DFT results

Compound; Space group; System; Method; Remark; Result
alpha-quartz SiO2; P3_221, no. 154; complex of Zr replacing Si and P replacing Si, charge +1, atom: Zr with 4 O at 1.91 to 2.03 Å, part of the defect; PBEsol ΔSCF on r2SCAN geometries; such values missed their lab check, which had only other elements; ΔE_B(Zr 3d) relative to Zr_Si (q = 0) 1.21 eV
orthorhombic Hf0.5Zr0.5O2(100) on amorphous SiO2; -; "Zr atom (bonded to 6 O at 2.06 to 2.33 Å; 2.3 Å from the defect's centre; 0.9 Å into the orthorhombic Hf0.5Zr0.5O2 from the interface) at an O vacancy (charge -2; 0.3 Å into the orthorhombic Hf0.5Zr0.5O2 from the interface) in a stack"; r2SCAN ΔSCF on HSE06 geometries; "atoms' shifts narrowly missed their lab check; one small model of the interface; the alloy is an ordered stand-in"; change in the same atom's Zr 3d binding energy on introducing the defect -2.01 eV
monoclinic HfZrO4; Pc, no. 7; complex of an O-site vacancy and Y replacing Hf, polar orthorhombic phase, Hf and Zr in alternate (001) planes, charge +1, on the O site with 2 Hf at 2.04 to 2.13 Å and 1 Zr at 2.17 Å, atom: Zr with 6 O at 2.01 to 2.18 Å, 2.4 Å from the defect; r2SCAN ΔSCF; such values missed their lab check, which had only other elements; "Zr 3d core-electron binding energy shift (ΔCEBE) relative to the pristine lattice 0.16 eV; Zr 3d initial-state CLS vs. defect-free bulk 0.17 eV; core-hole screening component of the zirconium 3d XPS chemical shift vs. the defect-free crystal -0.01 eV"
monoclinic ZrO2; P2_1/c, no. 14; W replacing Zr, charge +2, atom: Zr with 7 O at 2.04 to 2.22 Å, 4.0 Å from the defect; HSE06 ΔSCF on r2SCAN geometries; such values missed their lab check, which had only other elements; Zr 3d core-electron binding energy shift (ΔCEBE) relative to the pristine lattice 0.51 eV
amorphous ZrO2/amorphous Al2O3 heterostructure; -; "Zr atom (bonded to 6 O at 1.99 to 2.61 Å; 2.2 Å from the defect's centre; 0.6 Å into the amorphous ZrO2 from the interface) at an O vacancy (charge +2; 0.3 Å into the amorphous Al2O3 from the interface) in a stack"; PBEsol ΔSCF on HSE06 geometries; "atoms' shifts narrowly missed their lab check; one small model of the interface; includes a wider rearrangement of the stack; atoms move off their sites; the defect has rebonded away from its first site; not converged with the cell's size"; "Zr 3d binding energy shift relative to the average inside the defect-free amorphous ZrO2 0.53 eV; zirconium 3d chemical shift excluding final-state screening, referred to the average photoemission line inside the amorphous ZrO2 film without the defect 0.38 eV"
Hf0.5Zr0.5O2/SiO2/Si(001); -; "Zr atom (bonded to 6 O at 1.97 to 2.21 Å; 4.9 Å into the amorphous Hf0.5Zr0.5O2 from the SiO2/Hf0.5Zr0.5O2 interface nearest the channel's upper face) in a stack"; HSE06 ΔSCF; "atoms' shifts narrowly missed their lab check; one small model of the interface; a final state kept from drawing electrons into an empty level"; Zr 3d chemical shift from the average binding energy in the bulk-like region of the amorphous Hf0.5Zr0.5O2 -0.04 eV
TiN(001)/monoclinic ZrO2(010)/TiN(001) capacitor with excess oxygen (5.5 atoms/nm²); -; "Zr atom (bonded to 7 O at 2.09 to 2.39 Å; 2.3 Å from the defect's centre; 3.1 Å into the monoclinic ZrO2(010) from the electrode's outer plane) at an O vacancy (2.0 Å into the monoclinic ZrO2(010) from the electrode's outer plane) in a stack"; r2SCAN ΔSCF; "atoms' shifts narrowly missed their lab check; one small model of the interface; includes a wider rearrangement of the stack; atoms move off their sites; the defect has rebonded away from its first site; without the defect, a final state screened by an electron from the metal, up to 1 eV under the poorly screened one; a final state screened by an electron from the metal, up to 1 eV under the poorly screened one"; change in the same atom's Zr 3d binding energy on introducing the defect 0.16 eV
zircon (ZrSiO4); -; P replacing Si, charge +1, atom: Zr with 8 O at 2.12 to 2.36 Å, 3.0 Å from the defect; HSE06 ΔSCF on r2SCAN geometries; such values missed their lab check, which had only other elements; Zr 3d core-electron binding energy shift (ΔCEBE) relative to the pristine lattice 0.46 eV